Within HSE06@PBE, rutile stannic oxide is found to have a calculated smallest direct gap of 2.827 eV. In experiments on it, the band gap is 3.6 eV (tetragonal).

Ca₂SeTe (R3m) was studied in HSE06@PBE, where its calculated smallest direct gap equals 3.235 eV.